Computed values

bare Ru(0001), HfCl4 adsorbed on a full inhibitor layer of benzenethiol (bound by PhSH → C6H5* + S* + ½ H2; 1.9 per nm²), 1.57 nm² cell, gas at 10 Pa by transition-state theory on optB88-vdW//r2SCAN+rVV10 (remark: not checked against measurements; the inhibitors move aside, over an unknown barrier; with estimated vibrations) => log10 θ$_{eq}$ of the intact molecule at 250 °C, neglecting reactions -6.5
methylated amorphous SiO$_{2}$ with 2.8 × 10¹⁴ Si-CH$_{3}$/cm² and 1.4 × 10¹⁴ OH/cm² (SiOCH model), reaction O-H* + Ge2H6 → O-GeH2(GeH3)* + H2, 1.45 nm² supercell, gas pressure 10 Pa by transition-state theory on ωB97M-V//r2SCAN+rVV10 (remark: not checked against measurements; one patch of a glass that a learned potential made; the slab may have a lower form) => log10 k$_{des}$ (k$_{des}$ in s⁻¹) for the gaseous product at 250 °C 13.0
Pd$_{5}$AgP in P4/mmm, crystal structure from r2SCAN by LAK => v$_{F}$ (Fermi-surface average) 6.79 ×10⁵ m/s
organosilicate glass (SiCOH) with one methyl group to three Si (modelled as Si30C10O55H30), one Xe atom, at one cell's lowest site, centred 3.11 Å from the nearest atom of the undisturbed glass, closest contact Xe to H 3.24 Å by r2SCAN on r2SCAN+rVV10 geometries (remark: not checked against measurements; the glass is a bond-switching model) => dissolution energy (referenced to the free gas, negative if favorable) -0.11 eV
β-Si$_{3}$N$_{4}$ in P6$_{3}$/m, $\mathrm{Cr_{Si}}$, overall spin moment 2 μB when the defect charge is 0, 3 μB when it is -1 by DFT-r2SCAN (remark: this method missed its lab check) => acceptor ionization energy (0/-1) 2.28 eV, (0/-1) charge transition level below the CBM 2.71 eV
180° domain wall on the (100) plane of Pca2_1 Hf$_{0.5}$Zr$_{0.5}$O$_{2}$, with the tetragonal pattern reversed and the polar layers in register, cations ordered in planes that alternate along c, at -3% biaxial strain across the polar axis by r2SCAN+rVV10 => Hf mean bond length (domain interior) 2.118 Å, Zr mean bond length (domain interior) 2.134 Å, avg. Hf bond length, DW region 2.127 Å, avg. Zr bond length, DW region 2.144 Å, average Hf bond length at the saddle point of domain-wall motion 2.107 Å, average Zr bond length at the saddle point of domain-wall motion 2.146 Å
4H-SiC in P6$_{3}$mc, $\mathrm{P_{C}}$-$\mathrm{v_{C}}$ associate, minimum-energy configuration at every charge state by DD-r2SCAN (remark: not checked against measurements) => lowest of the three principal elastic dipole components, charge +1, Fermi level pinned to the VBM (positive = lattice dilation) 4.6 eV, intermediate principal value of the force dipole tensor (elastic dipole, positive for dilation of the crystal) in the +1 charge state, E$_{F}$ at the valence band top 5.1 eV, largest elastic dipole eigenvalue at charge +1, Fermi energy at the valence-band maximum (positive if the lattice expands) 31.2 eV
amorphous indium gallium zinc oxide with an atomic ratio of In:Ga:Zn = 2:1:1, O atom (bonded to 2 In and 1 Zn; 3.04 Å from the defect) at an O vacancy holding two H (charge +2; as one H on metal and a hydroxyl; the missing O was bonded to 2 Ga and 1 Zn; nearest metals Ga at 1.8 Å, Ga at 1.9 Å, Zn at 2.1 Å, Ga at 2.5 Å and Ga at 3.7 Å) by DFT-r2SCAN (remark: such values missed their lab check; a learned potential made the glass) => C_Q(¹⁷O) 5.67 MHz, η$_{Q}$ 0.32
aqueous oxidation of the Si-Si bond of SiH2(OH)-Si(SiH3)(GeH3)2 (a cluster model of SiGe) by HO2⁻, with 3 extra water molecules treated explicitly, 1 mol L⁻¹ etchant, oxidation via a multistep mechanism by ωB97M-V/SMD//B3LYP-D4 (remark: this method missed its lab check) => relative electronic energy of the pre-reactive complex (separated reactants set to zero) -74.0 kJ/mol, electronic energy of TS1 (Si–O bond formation) relative to the isolated reactants -47.9 kJ/mol, electronic energy of the intermediate adduct with respect to the isolated reactants -77.9 kJ/mol, electronic energy of the second transition state relative to the separated reactants (Si-O forms, Si-Si breaks, O-O breaks and H transfer) -47.5 kJ/mol, E$_{elec}$(PC) rel. to isolated reactants -574.5 kJ/mol
Si-Si bond cleavage in Si(SiH$_{3}$)(OH)F-SiH$_{3}$ (a cluster model of silicon) by OH⁻ in aqueous solution, plus 3 explicit H2O, etchant conc. 1 M, proceeding associatively by ωB97M-V/SMD//B3LYP-D4 (remark: this method missed its lab check) => Gibbs free energy of the product complex relative to the separated reactants at 25 °C -139.7 kJ/mol
AlN(10-10), with one NH2 on each top Al and one H on each top N, after adsorbing 6.5 HF per nm², surface unit cell of 0.93 nm² by r2SCAN+rVV10 => mean Bader charge of added H bonded to 1 N 0.39 e, mean H-N bond distance for added H coordinated to 1 N 1.014 Å
antiparallel bilayer of WSe2 in AbA BaB stacking, atomic planes listed from the bottom, A/B/C for anions and a/b/c for cations by optB86b-vdW (remark: not checked against measurements) => vacuum-aligned VBM (upper-side vacuum) -5.200 eV, E$_{CBM}$ w.r.t. the vacuum above the top surface -3.854 eV
reactant complex (RC) for the ligand-exchange reaction MoCl$_{4}$ + Si$_{2}$H$_{6}$ → MoHCl$_{3}$ + SiH$_{3}$SiH$_{2}$Cl in the gas phase, in the S = 1 spin state by ωB97X-D3(BJ) => entropy relative to the separated reactants at 298 K and 1 bar -142.1 J/(mol K), length of the extra molybdenum-silicon bond connecting the two reaction partners 3.19 Å, Mayer bond order of the additional Mo–Si bond between the two reactants 0.18, sum of Hirshfeld charges on the atoms of the first reactant -0.04 e, net spin population (α − β) on the first reactant moiety 1.97
SiCl2 adsorbed on Rh(111) by rev-vdW-DF2 (remark: this method missed its lab check on binding energies) => adsorption free energy in the harmonic approximation at 200 °C and 10 Pa -2.11 eV, adsorption free energy in the harmonic approximation at 300 °C and 10 Pa -1.85 eV, adsorption free energy in the harmonic approximation at 400 °C and 10 Pa -1.60 eV
monoclinic (P21/c) Hf0.5Zr0.5O2 with La on 6.25% of the cation sites, Ge on 3.12% of the cation sites and compensating vacancies on 1.56% of the O sites, stress-free, one quasi-random Zr15Hf14La2GeO63 cell by r2SCAN+rVV10 (remark: not checked against measurements) => bulk modulus K (VRH) 169 GPa, Hill-averaged shear modulus 84 GPa
WSi$_{2}$ in I4/mmm, W randomly substituted for Si, c = 3.2/100 per lattice site, or 5% relative to Si sites only by DFT-PBEsol => RMS atomic displacement from lattice sites 0.08 Å, largest principal strain against the perfect crystal at equal volume (in any cell, uncertain by up to 2 points) 0.6 %